At the HSE12 level, fluorite-type americium(IV) oxide (remark: doubtful) shows a calculated band gap of 0.00 eV.
According to DFT (PBEsol), Mo$_4$CuGeC$_2$ (P$\bar{6}$m2, hexagonal) has a calculated band gap of 0.00 eV.
At the hybrid DFT (HSE06) level, Hf3Ta4TiSi4 (Amm2) (-1% biaxial strain in the (001) plane) shows a calculated band gap of 0.00 eV.
According to HSE06+D3, C$_4$H$_4$Cl$_2$HgN$_2$O (P2$_1$/c, monoclinic) (at 3 GPa) has a calculated band gap of 3.79 eV.